1. isolated neutral Co–Ta atom pair, sign convention: + for a positive Ta end, state: lowest found: scalar-relativistic r2SCAN net electric dipole at a pair distance of 1.3 Å 0.69 D, net electric dipole at a pair distance of 1.4 Å 0.84 D, net electric dipole at a pair distance of 1.5 Å 1.05 D, net electric dipole at a pair distance of 1.6 Å 1.25 D, net electric dipole at a pair distance of 1.8 Å 1.51 D, net electric dipole at a pair distance of 2 Å 1.46 D
2. clean (100)-oriented TiN surface, surface Ti atom (bonded to 5 N, and to O of the adsorbate; 0.1 Å below the adsorbate-free surface's top heavy atom; one of 3 alike) beside intact adsorbed tricarbonyl(1,3-cyclohexadiene)ruthenium, coverage 0.86 × 10¹⁴ cm⁻²: PBEsol ΔSCF on r2SCAN+rVV10 geometries (remark: its lab check passed, but had no case like this; its calibration, in a metal, may not carry over) Ti 2p3/2 binding energy (referenced to the Fermi level, calibrated to one measured line) 454.90 eV
3. amorphous In-Ga-Zn oxide (In:Ga:Zn = 2:2:1), Zn atom (bonded to 6 O at 2.02 to 2.31 Å), defect-free, quenched sample 6: HSE06 on r2SCAN geometries (remark: such values missed their lab check; a learned potential made the glass; the sign means little, as η is near 1) zinc-67 quadrupolar coupling C_Q 15.7 MHz
4. gas-phase dissociative ionization e⁻ + Ni(EtCp)(OH) → Ni(OH)⁺ + EtCp + 2 e⁻: PBE0-D3(BJ)//ωB97X-D3(BJ) (remark: not checked against measurements) thermodynamic threshold (T = 0 K) 11.74 eV
5. Cu in #225, Clᵢ center, energetically preferred site, Cl with 6 neighboring Cu, referenced to Cl₂ gas: r2SCAN+rVV10 on rescaled r2SCAN geometries (remark: not checked against measurements; the small cell strains the interstitial, raising its energy) dissolution energy neglecting zero-point vibrations 4.12 eV, impurity solution energy after r2SCAN zero-point correction 4.15 eV
6. N₂O* → NO* + N* on Co(0001): harmonic transition-state theory on r2SCAN+rVV10//rev-vdW-DF2 (remark: the same calculation in rev-vdW-DF2 missed its lab check on barriers) base-10 logarithm of the forward reaction rate constant in s⁻¹ at 200 °C 5.6, base-10 logarithm of the forward reaction rate constant in s⁻¹ at 300 °C 6.8, base-10 logarithm of the forward reaction rate constant in s⁻¹ at 400 °C 7.7, log₁₀(k_−1/s⁻¹), reverse step, per site with θ = 1 for each reacting adsorbate, T = 300 °C -2.2, log10 of the reactive sticking probability at 300 °C -1.3
7. the aqueous cleavage of the Si-O bond of Si(OH)F2-OSiH3 (a cluster model of SiO2) by F⁻, no further explicit waters, etchant at 1 mol/L, associative path: r2SCAN-D4/SMD//B3LYP-D4 (remark: this method missed its lab check; with so few waters the separated reactants lie too high, so the etchant seems too reactive) G_rel of the reactant complex (RC) at 25 °C, with the infinitely separated reactants set to zero -72.0 kJ mol⁻¹, G_rel of the Si–F bond-forming, H-transfer transition state TS1 (25 °C, zero at separated reactants) -40.9 kJ mol⁻¹, G(adduct intermediate) − G(separated reactants) at 25 °C -103.0 kJ mol⁻¹, G(TS2) − G(separated reactants) for Si–O bond breaking with H transfer at 25 °C -17.6 kJ mol⁻¹, ΔGPC relative to isolated reactants (T = 25 °C) -63.6 kJ mol⁻¹
8. ZrHfO₄ in #7, Co_Hf center, net magnetization 4 μB (q = +1), 5 μB (q = 0), metastable geometry for q = +1: DD-r2SCAN (remark: the same atoms are lower as another defect; may be a broken-symmetry spin state; from an extrapolated curve; such values missed their lab check) structural relaxation energy of the q = +1 state from the atomic positions of the q = 0 state 1.05 eV, Huang–Rhys factor for lattice relaxation after the charge-state change 0 → +1, evaluated in charge state +1 32
9. first transition state in the aqueous cleavage of the Si-O bond of Si(OH)-O at a bridgehead of the cage Si(OSiH2O)3SiH (a cluster model of SiO2) by F⁻, 3 further explicit waters, etchant at 1 mol/L, associative path; at this point: Si-F forms: B3LYP-D4/C-PCM Si-O bond distance (bond to the leaving group) 1.674 angstrom, absolute value of the imaginary frequency 157 cm^-1, Si-F distance (forming bond) 2.312 angstrom, ∠(incoming group···central atom–leaving group) 176 deg
10. CH₄ adsorbate on chlorinated P2_1/c HfO₂(-111), 2.3 terminal and 6.9 bridging Cl nm⁻², molecularly adsorbed at 0.76 per nm²: HSE06-D3//r2SCAN+rVV10 (remark: not checked against measurements) adsorption energy (negative if bound) -0.19 eV
11. reaction NH* → H* + N* on Al/Ni-terminated NiAl(110) precovered with 10.7 O per nm², lateral cell area: 0.94 nm²: r2SCAN+rVV10//rev-vdW-DF2 (remark: not checked against measurements; the surface itself rearranges; the layer rearranges into a higher form than its reference, and a lower one may exist) reaction energy with each species adsorbed separately -0.16 eV
12. F⁻-promoted hydrolytic cleavage of the Si–N bond of Si(NH₂)₃-NH₂ (a cluster representing silicon nitride) in water, 1 M etchant, 3 more waters treated explicitly, associative channel, distinct from the lowest-lying path found: ωB97M-V/SMD//B3LYP-D4 (remark: this method missed its lab check; ωB97M-V's Si-N barriers are far below those from measured etch rates) ΔG‡(25 °C, largest rise from reactants or any earlier minimum) 100.4 kJ mol⁻¹
13. a Si dangling bond (backed by two Si and one O) near the interface of HfO2 on Si(001), 0.4 Å into the Si from interface 1, the upper (001) face of Si against HfO2, total charge 0, reaction: Si• + HF → Si-F + H: HSE (remark: one path at one site in one model; the released atom ends up bonded, not free; an end point may not be fully relaxed; more than one step, with one saddle converged; not checked against measurements) apparent activation energy relative to the separated neutral dangling bond and gas-phase HF 0.38 eV
14. SiO₂ on the polar planes of SiC (4H polytype), added N atom (bonded to 3 Si at 1.78 to 1.79 Å; 4.0 Å into the 4H-SiC from the interface at the Si face (0001) of 4H-SiC) at a C vacancy with 3 N in place of 3 Si beside it (charge +2; spin moment 1 μB; 3.7 Å into the 4H-SiC from the interface at the Si face (0001) of 4H-SiC) in a stack: HSE (remark: one small model of the interface; includes a wider rearrangement of the stack; atoms move off their sites) net charge on N from ground-state IAO population analysis -1.01 e
15. gas-phase ion-pair formation e⁻ + AlCl3(SMe2) → AlCl2(SMe2)⁺ + Cl⁻ + e⁻: B2GP-PLYP-D3(BJ)//ωB97X-D3(BJ) (remark: not checked against measurements) thermodynamic threshold (T = 0 K) 7.67 eV
16. isolated Cu adatom on Ir(111) covered with 0.25 ML of Cl: GGA-PBEsol (remark: it has partly or wholly broken a bond of the surface; the added element's arrangement is assumed) closest Cl separation at the diffusion saddle point (lowest-barrier hop) 2.11 angstrom, hTS of the easiest hop (zero at the clean surface's outermost atom) 0.06 angstrom, atoms-in-molecules (AIM) charge at the saddle point of the minimum-barrier hop 0.42 e, Hirshfeld spin moment (absolute value) of the diffusing adatom at the top of the lowest hopping barrier 0.00 μB